First-principles data

| compound | symmetry | case | theory | remark | substitution energy [eV] |
|---|---|---|---|---|---|
| USbS | P4/nmm | Pu substituting for U, 1 in 8 | r²SCAN | doubtful: it includes the strain energy of another functional's geometry | -0.9 |
| ordered In₀.₅Ga₀.₅P₀.₂₅As₀.₇₅ | P4̄m2, no. 115 | substitutional beryllium on the gallium site, 1 of 8 replaced | PET-OMat-S+D3(BJ) (machine-learned potential) | - | 0.5 |
| ordered GeS₀.₃₇₅Se₀.₆₂₅ | Pm, no. 6 | substitutional arsenic on the sulfur site (site 2 of 3), 1 of 6 replaced | r2SCAN+rVV10 | - | 1.6 |
| tetragonal Nb₄N₃ | - | substitutional cobalt on the niobium site (5-fold site), 1 of 20 replaced | PBEsol | - | 2.8 |
| rutile nickel difluoride | P4₂/mnm, no. 136 | substitutional chlorine on the fluorine site, 1 of 16 replaced | LDA | doubtful: it includes the strain energy of another functional's geometry | 2.1 |
| Bi1 Ni2 Sc4 Zr1 | Fmmm, no. 69 | substitutional antimony on the bismuth site, 1 of 4 replaced | r²SCAN | - | -0.7 |
| infinite-layer CaCuO₂ | - | substitutional silicon on the copper site, 1 of 8 replaced | LDA | doubtful: it includes the strain energy of another functional's geometry | -4.1 |
| MnPd3Al4 | P4/mmm | Fe substituting for Mn, 1 in 4 | PBEsol | - | -0.4 |